zinc beryllium molybdenum nitride ZnBe2MoN4 (Pmn21, No. 31) / HSE06 hybrid DFT / calculated Eg: 3.55 eV
NaErSe2 (R-3m) / HSE06 hybrid DFT (remark: 4f levels left out) / calculated Eg: 2.64 eV
Li7Ge2O6F3 (Cmc21, No. 36) / r2SCANh / calculated Eg: 6.88 eV
KInS2 (R-3m), start: r²SCAN / GW (G₀W₀@r2SCAN) / calculated Eg: 3.25 eV